First-principles data

[HSE06 ΔSCF on r2SCAN geometries] InGaZnO4 in P2/m, Al on Ga's site next to a vacancy of Ga, Ga and Zn ordered in rows, charge -3, atom: Ga with 5 O at 1.87 to 2.02 Å, 3.0 Å from the defect (remark: such values missed their lab check, which had only other elements): Ga 2p core-electron binding energy shift (ΔCEBE) relative to the pristine lattice = -1.41 eV
[LAK ΔSCF on r2SCAN geometries] In-Ga-O in the amorphous phase (In:Ga at. ratio 1:1), Ga atom (with a share of the trapped electrons; neighbours O at 1.86, 1.88 and 1.89 Å; nearest metal Ga at 2.45 Å; 1.58 Å from the defect) at an O vacancy (charge 0; the missing O was bonded to 1 In and 2 Ga; nearest metals Ga at 1.4 Å, Ga at 1.6 Å, In at 2.6 Å, In at 3.8 Å and In at 3.9 Å) (remark: not checked against measurements; a learned potential made the glass): Ga 2p core-level binding energy shift relative to the Ga average in the defect-free film = -0.51 eV
[r2SCAN ΔSCF] amorphous 1:3:2 indium-gallium-zinc oxide, Ga atom (with a share of the trapped electrons; neighbours O at 1.94, 1.97 and 1.98 Å; nearest metal Zn at 2.46 Å; 1.47 Å from the defect) at an O vacancy (charge 0; the missing O was bonded to 1 In, 1 Ga and 2 Zn; nearest metals Ga at 1.5 Å, Zn at 1.5 Å, Zn at 2.3 Å, In at 2.7 Å and Ga at 3.4 Å) (remark: not checked against measurements; a learned potential made the glass): Ga 2p core-level binding energy shift relative to the Ga average in the defect-free film = -0.12 eV
[HSE06 ΔSCF on r2SCAN geometries] amorphous 2:1:2 indium-gallium-zinc oxide, Ga atom (neighbours O at 1.85, 1.87, 1.94, 1.98 and 1.98 Å; nearest metal Ga at 2.81 Å; 2.54 Å from the defect) at interstitial H (charge +1; as a hydroxyl; nearest metals Ga at 2.3 Å, Ga at 2.5 Å, Zn at 2.7 Å, Ga at 3.3 Å and In at 3.3 Å) (remark: not checked against measurements; a learned potential made the glass; includes a lasting rearrangement of the glass; without the cell's charged background, about 0.2 eV higher per unit of positive charge): Ga 2p core-level binding energy shift relative to the Ga average in the defect-free film = -0.04 eV
[HSE06 ΔSCF on r2SCAN geometries] beta-Ga2O3, hydrogen in an interstitial position neighboring an oxygen vacancy, charge +1, on the O site with 3 Ga at 1.84 to 1.94 Å, atom: Ga with 5 O at 1.90 to 2.02 Å, 2.1 Å from the defect (remark: such values missed their lab check, which had only other elements; the H fills the vacancy): Ga 2p core-level shift relative to the same site in the perfect crystal = 0.81 eV, Ga 2p core-level binding energy shift relative to the average over Ga sites in the perfect crystal = 0.77 eV
[r2SCAN ΔSCF] amorphous In-Ga-Zn oxide (In:Ga:Zn = 2:3:1), Ga atom (with a share of the trapped electrons; neighbours O at 1.87, 1.88 and 1.99 Å; nearest metal Ga at 2.65 Å; 2.61 Å from the defect) at an O vacancy holding one H (charge -1; as H on metal; the missing O was bonded to 1 In and 2 Ga; nearest metals Ga at 2.0 Å, In at 2.1 Å, Ga at 2.2 Å, Ga at 2.6 Å and Ga at 3.4 Å) (remark: not checked against measurements; a learned potential made the glass; it may ionize in a larger cell; metals trap two of the electrons, and in HSE06 such forms are almost never as stable as charge +1; without the cell's charged background, about 0.2 eV higher per unit of positive charge): Ga 2p core-level binding energy shift relative to the Ga average in the defect-free film = -0.91 eV
[r2SCAN ΔSCF] amorphous Ga-Zn oxide (Ga:Zn = 1:2), nearest metal to an H on metal at an O vacancy holding one H (charge +1) (remark: not checked against measurements; a learned potential made the glass; without the cell's charged background, about 0.2 eV higher per unit of positive charge; some sites include a lasting rearrangement of the glass): Ga 2p core-level shift (CLS) averaged over 4 Ga sites and referenced to the mean Ga binding energy in the defect-free film = 0.08 eV, lower end of the range of Ga 2p binding-energy shifts ΔE_b at 4 Ga sites (zero at the Ga mean of the film without defects) = -0.07 eV, Ga 2p binding energy minus its mean over Ga atoms in the defect-free film, highest of 4 sites where the atom in question is Ga = 0.23 eV